Calculated properties

CuRu4 (space group C2/m); PBEsol+DMFT; maximum dynamically screened moment of a d shell in the paramagnetic state: 0.153 Bohr magnetons; maximum equal-time d-shell moment: 1.599 Bohr magnetons; mass enhancement m*/m: 1.228
Zr3GaC (space group Cmcm); DFT-PBEsol; theoretical bandgap energy: 0.00 eV
A15 vanadium-gallium; DFT-r2SCAN; electronic density of states near the Fermi level (within about 0.4 eV): 1.167 states/eV per atom; degree of spin polarisation around EF: -20.65 %; highest spin magnetic moment among all atomic sites: 0.473 Bohr magnetons
YScC3N6 (space group Cm), 1 + 1 superlattice; PET-OMAD-S (machine-learned potential); Debye temperature derived from elastic moduli: 552.3 K